cubic potassium metaaluminate was studied in WC, where its Poisson's ratio (Voigt–Reuss–Hill average) equals 0.330.

CdZnSn2O6 [R3] was studied in HSE06@PBE, where its computed VBM–CBM gap equals 2.94 eV.

Within GGA-PBEsol, Cd3SeTe2 [#44] is found to have a cell volume per atom of 31.8 A^3/atom.

ordered Ta0.5Nb0.5MoC [#156] (ordering with P3m1 symmetry, 10% of pairs unlike) was studied in AM05 (remark: doubtful: it includes the strain energy of another functional's geometry), where its E_form equals -0.39 eV atom⁻¹.

Experimentally, ZnS (phase not stated) has an electron mass of 0.28 m_e (300 K). Within GGA-PBE, 10H-zinc monosulfide is found to have a me* of 0.17 m_e.

ordered Hf0.5Zr0.5O2 [#115] was studied in B3LYP, where its computed Eg (direct) equals 6.285 eV.

Al5N3As2 [#119] was studied in LAK (remark: doubtful: it includes the strain energy of another functional's geometry), where its E_form equals -0.82 eV atom⁻¹.

TaVIr2 [#123] was studied in GGA-PBEsol, where its density ρ equals 17.61 g/cm³, its mean NN distance equals 2.659 angstrom, its a-axis length equals 2.805 angstrom, its c-axis lattice parameter equals 7.385 angstrom and its average nearest-neighbor distance at the 13-coordinate Ir site equals 2.793 angstrom.

As measured, NdNiO3 (perovskite, Pnma) has an ordered moment of 2 μB (for Nd, 0.2 K, large-moment Nd site). Within SCAN, NdNiO3 [Pm-3m] (remark: not the ground state) is found to have an electronic DOS in a window of about ±0.4 eV centered on the Fermi energy of 1.065 states/eV per atom and a highest spin magnetic moment among all atomic sites of 2.740 μB.

Mg3ZnSe4 [P3m1] was studied in GGA-PBEsol, where its E_form equals -1.07 eV atom⁻¹.

GdFe2Ni6Si3 [#15] was studied in PBE+U, where its highest spin magnetic moment among all atomic sites equals 6.910 μB.

Within PET-OMat-S (machine-learned potential), Sn2Si2CGe3 [#160] (remark: without LO-TO splitting) is found to have a top zone-centre optical mode of 534 cm^-1.

Pb3SnO4 [#6] (+1% (001) biaxial strain) was studied in DFT-LDA, where its cell volume per atom equals 17.7 A^3/atom.

Within GGA-PBE, Fe2CoNiB4 [#6] is found to have a magnetic moment of 0.17 Bohr magnetons per atom.

TlCu4Se3 [#123] was studied in r²SCAN, where its cell volume per atom equals 19.4 A^3/atom.

BaSnO2F2 [#160] was studied in GGA-PBE, where its density ρ equals 5.944 g/cm³, its mean NN distance equals 2.225 angstrom, its a-axis length equals 3.951 angstrom, its c-axis lattice parameter equals 20.21 angstrom and its mean distance between the Sn site and its first-shell neighbors equals 1.997 angstrom.